Calculated properties

When PtIn2 in Fm-3m (at 3 GPa) is calculated with SevenNet-0 (machine-learned potential), the lowest zone-centre optic mode frequency (negative when imaginary) is 114.3 cm-1.
When LaAgO2 in R-3m is calculated with DFT-PBEsol, the lowest zone-centre optic mode frequency (negative when imaginary) is 86.86 cm-1.
We ran PET-OMAD-S (machine-learned potential) on γ-MoC (+2.25% shear strain between [1-100] and [11-20]) and found that its lowest zone-centre optic mode frequency (negative when imaginary) is 577.6 cm-1.
When HgMgSeTe in #123 is calculated with DFT (LDA) (remark: doubtful), the lowest zone-centre optic mode frequency (negative when imaginary) is 45.08 cm-1.
When CuIrAl in #47 is calculated with PET-OMat-S (machine-learned potential), the lowest zone-centre optic mode frequency (negative when imaginary) is 83.49 cm-1.
We ran MACE-MPA-0+D3(BJ) (machine-learned potential) on Ga2TeSe in R3m (-2.25% biaxial strain in the (0001) plane, other dimensions held) and found that its lowest zone-centre optic mode frequency (negative when imaginary) is 52.91 cm-1.
When TaBSn2 in #156 is calculated with DFT-PBEsol, the lowest zone-centre optic mode frequency (negative when imaginary) is 71.08 cm-1.
When LaLi2In in #225 (at 1 GPa) is calculated with DFT-PBE, the lowest zone-centre optic mode frequency (negative when imaginary) is 92.63 cm-1.
We ran DFT-PBEsol on NaInSe2 in R-3m (+1.2% uniaxial strain along [1-100]) and found that its lowest zone-centre optic mode frequency (negative when imaginary) is 91.66 cm-1.
We ran PET-OMAD-S (machine-learned potential) on AgBiO2 in #99 (at 1.5 GPa) and found that its lowest zone-centre optic mode frequency (negative when imaginary) is 105.6 cm-1.
When Ru4AsP in P4mm is calculated with PET-OMat-S (machine-learned potential), the lowest zone-centre optic mode frequency (negative when imaginary) is 104.0 cm-1.
When hcp Pd in #194 is calculated with PET-OMAD-S (machine-learned potential), the lowest zone-centre optic mode frequency (negative when imaginary) is 76.88 cm-1.
When HfW5N6 in P-31m is calculated with MACE-MPA-0 (machine-learned potential), the lowest zone-centre optic mode frequency (negative when imaginary) is 86.31 cm-1.
When GaB3N2P2 in #187 is calculated with DFT (LDA), the lowest zone-centre optic mode frequency (negative when imaginary) is 28.60 cm-1.
When MgS in #186 is calculated with PET-MAD-S 1.6 (machine-learned potential), the lowest zone-centre optic mode frequency (negative when imaginary) is 63.90 cm-1.
We ran DFT-PBEsol on a two-dimensional crystal of Cu2WS4 and found that its lowest zone-centre optic mode frequency (negative when imaginary) is 94.72 cm-1.
We ran MACE-MPA-0+D3(BJ) (machine-learned potential) on CdZnIn4O8 in F-43m and found that its lowest zone-centre optic mode frequency (negative when imaginary) is 74.23 cm-1.
We ran r2SCAN+D3(BJ) on a two-dimensional crystal of ScSbSe2Te and found that its lowest zone-centre optic mode frequency (negative when imaginary) is 47.84 cm-1.
We ran PET-OMAD-S (machine-learned potential) on MgZnP2C2 in Pmm2 and found that its lowest zone-centre optic mode frequency (negative when imaginary) is -83.24 cm-1.
We ran SevenNet-l3i5 (machine-learned potential) on Ge2SnTiO6 in P4/mmm and found that its lowest zone-centre optic mode frequency (negative when imaginary) is -292.3 cm-1.
When anatase TiO2 (+1.2% uniaxial strain along [001]) is calculated with DFT-PBEsol, the lowest zone-centre optic mode frequency (negative when imaginary) is 138.8 cm-1.
We ran MACE-MPA-0 (machine-learned potential) on MgAg2 in #63 (at 4 GPa) and found that its lowest zone-centre optic mode frequency (negative when imaginary) is 44.17 cm-1.
When InSnTe2 in #123 (-1% biaxial strain in the (001) plane) is calculated with DFT-r2SCAN, the lowest zone-centre optic mode frequency (negative when imaginary) is 22.83 cm-1.
When TaNbN in #129 is calculated with DFT-PBEsol, the lowest zone-centre optic mode frequency (negative when imaginary) is 100.0 cm-1.
We ran PET-OMAD-S (machine-learned potential) on YGa2AlN4 in #6 and found that its lowest zone-centre optic mode frequency (negative when imaginary) is 70.82 cm-1.
When Mg4NSbCl2 in #119 is calculated with PET-OMAD-S (machine-learned potential), the lowest zone-centre optic mode frequency (negative when imaginary) is -213.0 cm-1.
We ran SevenNet-l3i5 (machine-learned potential) on Cr3GaO in Pm-3m (at 15 GPa) and found that its lowest zone-centre optic mode frequency (negative when imaginary) is -271.7 cm-1.
When YbNi2SiGe in I4mm is calculated with PET-OMat-S (machine-learned potential), the lowest zone-centre optic mode frequency (negative when imaginary) is 107.5 cm-1.
We ran CHGNet 0.3.0 (machine-learned potential) on a two-dimensional crystal of WSeTe (+2% biaxial strain in its plane) and found that its lowest zone-centre optic mode frequency (negative when imaginary) is 93.28 cm-1.
We ran DFT-r2SCAN on CdHgSSe in #156 (-3% biaxial strain in the (0001) plane) and found that its lowest zone-centre optic mode frequency (negative when imaginary) is 22.19 cm-1.
When Mg4SeTe3 in #115 (+0.75% biaxial strain in the (100) plane) is calculated with MACE-MPA-0 (machine-learned potential), the lowest zone-centre optic mode frequency (negative when imaginary) is 43.55 cm-1.
We ran MACE-MPA-0 (machine-learned potential) on PbCaTi2O6 in #25 (remark: doubtful: it relaxed to a cell whose proportions differ from the given one's by over 8%) and found that its lowest zone-centre optic mode frequency (negative when imaginary) is 76.81 cm-1.